Simulation summary

- NH2/NH-terminated β-Si3N4(0001) (6.0 NH2/nm², 6.0 NH/nm²), etch step (*N)2(*NH)Si(SH) + HF(g) + H2O(g) → (*N)2(*NH)SiF + H2O(g) + H2S(g) (HF replacing SH, with H2O as the proton's relay), lateral cell size: 1.50 nm²: r2SCAN+rVV10 (remark: this method missed its lab check on barriers; a barrierless path may exist; a higher saddle may lie on the way) barrier height relative to the separated reactants 0.51 eV, backward barrier from the surface-bound products 2.13 eV
- a-SiO2 (4.1 OH/nm²), reaction O-H* + MoF6 → O-MoF5* + HF at a full inhibitor layer of (dimethylamino)trimethylsilane (bound by SiMe3(NMe2) + H* → SiC3H9* + C2H7N; 2.8 per nm²), less one molecule per cell,, 1.45 nm² periodic slab model: rev-vdW-DF2//r2SCAN+rVV10 (remark: not checked against measurements; one patch of a glass that a learned potential made; the slab has a lower form) TS energy relative to separated reactants 0.77 eV, activation energy from the adsorbed state 1.09 eV, reaction energy to the adsorbed products, relative to the separated reactants -0.03 eV, reaction energy from the separated reactants to the separated products 0.25 eV
- amorphous GeS2, reaction Ge-S + HF → Ge-F + H-S of one molecule with one Ge-S bond, at one 2.25 Å bond picked for a low transition state, with the attacked Ge bonded to 4 S, and the leaving S to 2 Ge at an angle of 104° to the bond: PBE0-D3(BJ) on r2SCAN+rVV10 geometries (remark: barely checked against measurements; a learned potential made the glass; other bonds change too; probably about 0.2 eV too low, to judge by coupled cluster on molecules; the highest of 2 saddles; includes a lasting rearrangement of the glass; a higher saddle may lie on the way) E(TS) − E(free molecule) − E(empty glass) 0.09 eV
- clean (0001) facet of Co, reaction Ru(EtCp)2 → C14H17Ru* + H* (by C-H scission; Ru(EtCp)2 = bis(ethylcyclopentadienyl)ruthenium) at a full inhibitor layer of aniline (bound by aniline → C6H6N* + ½ H2; 2.0 per nm²), 1.47 nm² periodic slab model: optB88-vdW//r2SCAN+rVV10 (remark: not checked against measurements; the inhibitors move aside, over an unknown barrier) TS energy relative to separated reactants -0.02 eV, activation energy from the adsorbed state 1.27 eV, increase in TS energy caused by the inhibitor, relative to the uninhibited surface, each at its best site 0.43 eV, reaction energy to the adsorbed products, relative to the separated reactants -1.19 eV
- clean (0001) facet of Ru, reaction Ti(NMe2)4 → Ti(NMe2)3* + NMe2* (Ti(NMe2)4 = tetrakis(dimethylamido)titanium) at a full inhibitor layer of acetylacetone (enol) (bound by Hacac → C5H7O2* + ½ H2; 2.5 per nm²), less one molecule per cell,, 1.57 nm² periodic slab model: rev-vdW-DF2//r2SCAN+rVV10 (remark: not checked against measurements; from a constrained structure, not a true saddle; the inhibitors move aside, over an unknown barrier) TS energy relative to separated reactants 1.25 eV, activation energy from the adsorbed state 2.02 eV, increase in TS energy caused by the inhibitor, relative to the uninhibited surface, each at its best site 3.56 eV
- OSG (SiCOH) with one methyl group per three Si atoms (modeled as Si30C10O55H30), reaction Si-O + HF → Si-F + H-O of one molecule with one Si-O bond, site selected for a low-energy activated complex, Si–O distance 1.64 Å, first shell of 3 O and 1 C for the attacked Si and 2 Si for the leaving O, Si–O–Si = 124°: r2SCAN on r2SCAN+rVV10 geometries (remark: barely checked against measurements; the glass is a bond-switching model; probably about 0.2 eV too low, to judge by coupled cluster on molecules) E(TS) − E(free molecule) − E(empty glass) 0.64 eV, activation barrier ΔE‡ referenced to the molecule's most stable precursor state at the bond 0.95 eV
- amorphous Zr2Al2O7 network, reaction Al-O + H2O → Al-OH + H-O of one molecule with one Al-O bond, on average for 3 bonds taken as representative: PBE0-D3(BJ) on r2SCAN+rVV10 geometries (remark: barely checked against measurements; a learned potential made the glass; probably about 0.2 eV too low, to judge by coupled cluster on molecules; the search is unsure in glasses with a metal; many such bonds gave no path; at some sites the attacked bond doesn't fully break; at some sites a higher saddle may lie on the way) E(TS) − E(free molecule) − E(empty glass) 1.29 eV
- amorphous MoO3, OH coverage 4.1 nm⁻² (native MoOx model), reaction Ru(tmm)(CO)3 → Ru(tmm)(CO)2* + CO (Ru(tmm)(CO)3 = tricarbonyl(trimethylenemethane)ruthenium) at a full inhibitor layer of 3-hexyne (bound by hexyne + H* → C6H11*; 2.7 per nm²), 1.46 nm² periodic slab model: HSE06-D3(BJ)//r2SCAN+rVV10 (remark: not checked against measurements; an unconfirmed saddle; one patch of a glass that a learned potential made) TS energy relative to separated reactants 1.57 eV, activation energy from the adsorbed state 2.13 eV, increase in TS energy caused by the inhibitor, relative to the uninhibited surface, each at its best site 0.25 eV
- organosilicate glass (SiCOH) with one methyl group to each Si (modelled as Si22C22O33H66), reaction Si-O + NH3 → Si-NH2 + H-O of one molecule with one Si-O bond, at one 1.63 Å bond picked for a low transition state, with the attacked Si bonded to 3 O and 1 C, and the leaving O to 2 Si at an angle of 140° to the bond: rev-vdW-DF2 on r2SCAN+rVV10 geometries (remark: barely checked against measurements; the glass is a bond-switching model; probably about 0.2 eV too low, to judge by coupled cluster on molecules) E(TS) − E(free molecule) − E(empty glass) 0.97 eV
- phosphosilicate glass (P/Si molar ratio 0.125, simulated as Si32P4O74), reaction P-O + NH3 → P-NH2 + H-O of one molecule with one P-O bond, local geometry of one site selected for a low transition state: P–O 1.58 Å, P–O–P 132°, 4 O nearest neighbours at the attacked P, 2 P at the leaving O: r2SCAN on r2SCAN+rVV10 geometries (remark: barely checked against measurements; the glass is a bond-switching model; probably about 0.2 eV too low, to judge by coupled cluster on molecules) E(TS) − E(free molecule) − E(empty glass) 1.54 eV
- AlN(0001) with 3/4 ML NH2 and 1/4 ML NH3 on the top-layer Al atoms, reaction N-H* + MoO2(acac)2 → N-MoO2(acac)* + Hacac (MoO2(acac)2 = bis(acetylacetonato)dioxomolybdenum), 1.00 nm² periodic slab model: HSE06-D3(BJ)//r2SCAN+rVV10 (remark: r2SCAN+rVV10 missed its lab check on barriers; a higher saddle may lie on the way; an unconfirmed saddle; the polar slab has an unscreened field) TS energy relative to separated reactants 0.63 eV
- hydroxylated m-ZrO2(-111) surface (4.5 bridging OH/nm²), reaction [C2H3O2]* + Ru(tmm)(CO)3 → [C2H3O2]Ru(tmm)(CO)2* + CO (Ru(tmm)(CO)3 = tricarbonyl(trimethylenemethane)ruthenium) at a full inhibitor layer of acetic acid (bound by AcOH + OH* → C2H3O2* + H2O; 4.5 per nm²), 1.33 nm² periodic slab model: rev-vdW-DF2//r2SCAN+rVV10 (remark: not checked against measurements) TS energy relative to separated reactants 1.53 eV, activation energy from the adsorbed state 2.12 eV, reaction energy to the adsorbed products, relative to the separated reactants 1.24 eV, reaction energy from the separated reactants to the separated products 1.59 eV
- clean (111) facet of Pt, reaction [C2H4O]H* + MoCl5 → [C2H4O]MoCl4* + HCl at a full inhibitor layer of ethanol (bound by EtOH → C2H5O* + ½ H2; 4.2 per nm²), 1.67 nm² periodic slab model: optB88-vdW//r2SCAN+rVV10 (remark: not checked against measurements; the reference layer relaxed to a lower form) TS energy relative to separated reactants 0.05 eV, activation energy from the adsorbed state 0.97 eV, reaction energy from the separated reactants to the separated products -0.14 eV
- Si44O66 model of amorphous SiOₓ with x = 1.5, reaction Si-Si + HF → Si-F + H-Si of one molecule with one Si-Si bond, on average for 3 bonds taken as representative: r2SCAN on r2SCAN+rVV10 geometries (remark: barely checked against measurements; the glass is a bond-switching model; probably about 0.2 eV too low, to judge by coupled cluster on molecules; at some sites a higher saddle may lie on the way) E(TS) − E(free molecule) − E(empty glass) 1.35 eV, activation barrier ΔE‡ referenced to the molecule's most stable precursor state at the bond 1.28 eV
- clean (111) facet of Cu, reaction Ru(EtCp)2 → C14H17Ru* + H* (by C-H scission; Ru(EtCp)2 = bis(ethylcyclopentadienyl)ruthenium) at a full inhibitor layer of hexanethiol (bound by HexSH → C6H13S* + ½ H2; 6.1 per nm²), less one molecule per cell,, 1.48 nm² periodic slab model: rev-vdW-DF2//r2SCAN+rVV10 (remark: not checked against measurements; a higher saddle may lie on the way; an unconfirmed saddle; the inhibitors move aside, over an unknown barrier) TS energy relative to separated reactants 2.69 eV, activation energy from the adsorbed state 3.23 eV, increase in TS energy caused by the inhibitor, relative to the uninhibited surface, each at its best site 2.35 eV
- bare W(110), reaction MoF6 → MoF5* + F* at a full inhibitor layer of bis(dimethylamino)dimethylsilane (bound by SiMe2(NMe2)2 → SiC4H12N* + C2H6N*; 1.3 per nm²), 1.48 nm² cell: rev-vdW-DF2//r2SCAN+rVV10 (remark: not checked against measurements; an unconfirmed saddle; other bonds change too; the inhibitors move aside, over an unknown barrier) TS energy relative to separated reactants -2.15 eV, activation energy from the adsorbed state 0.03 eV, increase in TS energy caused by the inhibitor, relative to the uninhibited surface, each at its best site 0.46 eV
- amorphous Si52N56H16 (a model of Si-rich SiN:H at 13 at.% H concentration), reaction Si-Si + H2O → Si-OH + H-Si of one molecule with one Si-Si bond, at one 2.37 Å bond picked for a low product, with the attacked Si bonded to 3 N and 1 Si, and the leaving Si to 3 N and 1 Si at angles of 98°, 98° and 117° to the bond: r2SCAN+rVV10 (remark: barely checked against measurements; the glass is a bond-switching model; probably about 0.2 eV too low, to judge by coupled cluster on molecules) E(TS) − E(free molecule) − E(empty glass) 2.26 eV, activation barrier ΔE‡ referenced to the molecule's most stable precursor state at the bond 1.84 eV
- amorphous Ta2O5 network, reaction Ta-O + HF → Ta-F + H-O of one molecule with one Ta-O bond, lowest among the bonds of this kind examined: rev-vdW-DF2 on r2SCAN+rVV10 geometries (remark: barely checked against measurements; a learned potential made the glass; probably about 0.2 eV too low, to judge by coupled cluster on molecules; the search is unsure in glasses with a metal; the molecule may have easier ways to react; the attacked bond doesn't fully break) E(TS) − E(free molecule) − E(empty glass) -0.24 eV
- a-Al2O3 (7.2 OH/nm²), reaction O-H* + HfCl4 → O-HfCl3* + HCl at a full inhibitor layer of bis(dimethylamino)dimethylsilane (bound by SiMe2(NMe2)2 + H* → SiC4H12N* + C2H7N; 1.8 per nm²), less one molecule per cell,, 1.11 nm² periodic slab model: HSE06-D3(BJ)//r2SCAN+rVV10 (remark: not checked against measurements; one patch of a glass that a learned potential made; the slab has a lower form) TS energy relative to separated reactants -1.86 eV, activation energy from the adsorbed state 0.99 eV, increase in TS energy caused by the inhibitor, relative to the uninhibited surface, each at its best site 0.02 eV, reaction energy to the adsorbed products, relative to the separated reactants -1.96 eV, reaction energy from the separated reactants to the separated products -1.73 eV
- a-HfO2 (6.7 OH/nm²), reaction MoCl5 → MoCl4* + Cl* at a full inhibitor layer of (dimethylamino)trimethylsilane (bound by SiMe3(NMe2) + H* → SiC3H9* + C2H7N; 2.5 per nm²), less one molecule per cell,, 1.19 nm² periodic slab model: HSE06-D3(BJ)//r2SCAN+rVV10 (remark: not checked against measurements; its electronic state is in doubt; one patch of a glass that a learned potential made) TS energy relative to separated reactants -0.56 eV, activation energy from the adsorbed state 2.05 eV, increase in TS energy caused by the inhibitor, relative to the uninhibited surface, each at its best site 2.33 eV
- low-k organosilicate glass (SiCOH) with a 2:3 CH3:Si ratio (Si27C18O45H54 supercell), reaction Si-O + H2O → Si-OH + H-O of one molecule with one Si-O bond, attack at the Si of one SiO4 unit, 1.61 Å bond taken as typical, leaving O shared by 2 Si with a bridging angle of 145°: PBE0-D3(BJ) on r2SCAN+rVV10 geometries (remark: barely checked against measurements; the glass is a bond-switching model; probably about 0.2 eV too low, to judge by coupled cluster on molecules) E(TS) − E(free molecule) − E(empty glass) 1.42 eV, activation barrier ΔE‡ referenced to the molecule's most stable precursor state at the bond 1.85 eV
- a-Si2N2O surface with 1.7 NH2 nm⁻², 3.4 OH nm⁻² and 3.4 NH nm⁻², reaction O-H* + MoO2Cl2 → O-MoO2Cl* + HCl at a full inhibitor layer of (dimethylamino)trimethylsilane (bound by SiMe3(NMe2) + H* → SiC3H9* + C2H7N; 2.5 per nm²), 1.18 nm² periodic slab model: HSE06-D3(BJ)//r2SCAN+rVV10 (remark: not checked against measurements; its edge-sharing tetrahedra may be unusually reactive; one patch of a glass that a learned potential made; the slab has a lower form) TS energy relative to separated reactants 0.82 eV, activation energy from the adsorbed state 1.38 eV, reaction energy to the adsorbed products, relative to the separated reactants 0.69 eV, reaction energy from the separated reactants to the separated products 0.33 eV
- bare TiN(100), reaction [C2H5O]* + MoO2Cl2 → Cl* + [C2H5O]MoO2Cl at a full inhibitor layer of ethanol (bound by EtOH → C2H5O* + ½ H2; 6.7 per nm²), 1.78 nm² cell: r2SCAN+rVV10 (remark: not checked against measurements) TS energy relative to separated reactants 0.69 eV, reaction energy to the adsorbed products, relative to the separated reactants 0.29 eV, reaction energy from the separated reactants to the separated products 0.71 eV
- non-crystalline SiBCN with 8 atom % H (represented by Si28B24N54C8H10), reaction B-N + H2O → B-OH + H-N of one molecule with one B-N bond, for one representative 1.43 Å B–N bond, attacked B coordinated by 3 N, leaving N by 3 B, at 111° and 123° to the breaking bond: rev-vdW-DF2 on r2SCAN+rVV10 geometries (remark: barely checked against measurements; the glass is a bond-switching model; this glass's gap and easiest reactions may be those of defects; probably about 0.2 eV too low, to judge by coupled cluster on molecules; the attacked bond doesn't fully break) E(TS) − E(free molecule) − E(empty glass) 0.95 eV, activation barrier ΔE‡ referenced to the molecule's most stable precursor state at the bond 1.61 eV
- clean (110) facet of Mo, reaction HfCp2Cl2 → C10H9Cl2Hf* + H* (by C-H scission; HfCp2Cl2 = dichlorobis(cyclopentadienyl)hafnium), 1.12 nm² periodic slab model: r2SCAN+rVV10 (remark: this method missed its lab check on barriers; from a constrained structure, not a true saddle) TS energy relative to separated reactants -2.63 eV
- Cu2O(100) with a bridging OH density of 5.6 nm⁻², as a model of the native oxide on Cu, reaction [C4H9O3P]H* + Hf(NMe2)4 → [C4H9O3P]Hf(NMe2)3* + HNMe2 (Hf(NMe2)4 = tetrakis(dimethylamido)hafnium) at a full inhibitor layer of butylphosphonic acid (bound by BuPO3H2 + OH* → PC4H10O3* + H2O; 5.6 per nm²), less one molecule per cell,, 1.43 nm² periodic slab model: rev-vdW-DF2//r2SCAN+rVV10 (remark: not checked against measurements; a higher saddle may lie on the way; a surface atom is drawn up, over an unknown barrier; includes a rearrangement of the surface; the reference layer relaxed to a lower form; the top may be a constrained point on the way into the layer) TS energy relative to separated reactants 1.92 eV
- a-TiO2 (4.1 OH/nm²), reaction MoCl5 → MoCl4* + Cl* at a full inhibitor layer of 3-hexyne (bound by hexyne + H* → C6H11*; 2.7 per nm²), less one molecule per cell,, 1.46 nm² periodic slab model: r2SCAN+rVV10 (remark: not checked against measurements; an unconfirmed saddle; one patch of a glass that a learned potential made) TS energy relative to separated reactants -1.09 eV, activation energy from the adsorbed state 0.36 eV, increase in TS energy caused by the inhibitor, relative to the uninhibited surface, each at its best site 0.32 eV
- hydrogenated amorphous silicon carbonitride (SiCN:H) with 39% H (modelled as Si36N22C28H54), reaction Si-H + H2S → Si-SH + H2 of one molecule with one Si-H bond, mean over 3 typical bonds: r2SCAN+rVV10 (remark: barely checked against measurements; the glass is a bond-switching model; probably about 0.2 eV too low, to judge by coupled cluster on molecules) E(TS) − E(free molecule) − E(empty glass) 1.79 eV, activation barrier ΔE‡ referenced to the molecule's most stable precursor state at the bond 2.18 eV